r2SCAN meta-GGA gives intermetallic AgCu₂Sn [No. 187] a calculated band gap of 0.00 eV.
HSE06 hybrid DFT gives Pb₂SeCTe₅ [No. 156] (at 2 gigapascals) a calculated band gap of 0.00 eV.